First-principles data

Q: What does r²SCAN+rVV10 give for a free-standing (010) film of 6 cation layers cut from polar orthorhombic (Pca21) HfO2 (polar axis c, with 1 NH3 taken up on each face per 26 Å² cell) (remark: not checked against measurements)?
A: The layer-averaged bond length for cation layer 1 (layer 1 outermost, both faces averaged) is 2.104 Å, the layer-averaged bond length for cation layer 2 (layer 1 outermost, both faces averaged) is 2.131 Å and the layer-averaged bond length for cation layer 3 (layer 1 outermost, both faces averaged) is 2.135 Å.